Simulation summary

* tetragonal Sr8Bi5I(110) surface (space group I-4): r²SCAN+rVV10 semilocal ionisation energy 3.61 eV, semilocal electron affinity 2.47 eV
* cubic ordered Mg0.75Zn0.25Te(110) surface (space group P-43m): r²SCAN+rVV10 semilocal ionisation energy 5.95 eV, semilocal electron affinity 3.55 eV